Computed values

Calculations on intermetallic Ti2Co3Mg2 (space group R3m) (on the lattice of Ti2Co3Al2) with DFT (PBEsol) yield a magnetization M of 0.19 Bohr magnetons per atom. With DFT (PBEsol), we obtain for intermetallic FeCoPtNi5 (space group Pmm2) a magnetization M of 1.01 Bohr magnetons per atom. With PBEsol+SOC, we obtain for UGeSe (space group I4/mmm) (+1% uniaxial strain along [001]) (remark: doubtful) a magnetization M of 0.44 Bohr magnetons per atom. With DFT (r2SCAN), we obtain for GdI3O9 (space group P2_1/c) a magnetization M of 0.54 Bohr magnetons per atom. Calculations on the manganese nickel telluride MnNiTe (space group R3m) with OFR2 yield a magnetization M of 0.00 Bohr magnetons per atom. When unstrained Ni (Fm-3m) is measured, the saturation moment per atom is 0.6 μB (bulk value). With BLYP, we obtain for Ni (space group Fm-3m) (+1.5% uniaxial strain along [111]) a magnetization M of 0.59 Bohr magnetons per atom. With hybrid DFT (HSE06), we obtain for Ba3Fe2GeO9 (space group P-3m1) (on the lattice of Ba3Fe2SnO9) a magnetization M of 0.54 Bohr magnetons per atom. With MS-PBEl, we obtain for intermetallic TaMnCo2 (space group P4/mmm) (spins parallel) a magnetization M of 0.46 Bohr magnetons per atom. With r2SCAN-L, we obtain for intermetallic MnFe2PtPd2 (space group C2/m) (on the lattice of MnFe2PtNi2) a magnetization M of 1.65 Bohr magnetons per atom. With DFT-LDA, we obtain for MnAl2 (space group P4/mmm) a magnetization M of 0.24 Bohr magnetons per atom. Calculations on the iron gallium silicide Fe2GaSi (space group P4/mmm) with DFT (PBEsol) yield a magnetization M of 0.04 Bohr magnetons per atom. With DFT-LDA, we obtain for intermetallic CoNi4Pd3 (space group Cmmm) a magnetization M of 0.67 Bohr magnetons per atom. With PBEsol+SOC, we obtain for GdCuSTe (space group R-3m) a magnetization M of 1.74 Bohr magnetons per atom. Calculations on Sr3Fe2O4Cl2 (space group I4/mmm) with PBEsol+SOC yield a magnetization M of 0.61 Bohr magnetons per atom. Calculations on IrCr2SbO8 (space group Cmmm) (on the lattice of IrCr2BiO8) with MVS (remark: doubtful) yield a magnetization M of 0.33 Bohr magnetons per atom. With MS-PBEl, we obtain for Cs5CoSeO2 (space group P4/mmm) a magnetization M of 0.22 Bohr magnetons per atom. With hybrid DFT (HSE06), we obtain for intermetallic NiCo6Ag (space group P4/mmm) (remark: doubtful: the cell isn't fully relaxed) a magnetization M of 1.61 Bohr magnetons per atom. With DFT (PBEsol), we obtain for Co3PtPdNi7 (space group Pmmm) a magnetization M of 0.85 Bohr magnetons per atom. Calculations on Sc3Ag3VSe8 (space group R-3m) with DFT-LDA yield a magnetization M of 0.08 Bohr magnetons per atom. Calculations on Zr2VS4Se2 (space group P3m1) (at 6 GPa) with r2SCAN+D3(BJ) yield a magnetization M of 0.10 Bohr magnetons per atom. With DFT (r2SCAN), we obtain for FeCo2Ga3 (space group P4/mmm) a magnetization M of 0.43 Bohr magnetons per atom. With hybrid DFT (HSE06), we obtain for the strontium zirconium iridium oxide Sr2ZrIrO6 (space group C2/m) (at 6 GPa) a magnetization M of 0.10 Bohr magnetons per atom. Calculations on intermetallic MnFe3Pd3Ni (space group Pmm2) with vdW-DF-cx yield a magnetization M of 1.76 Bohr magnetons per atom. Calculations on Fr2Ni2Br3Cl3 (space group R-3m) with hybrid DFT (HSE06) yield a magnetization M of 0.40 Bohr magnetons per atom.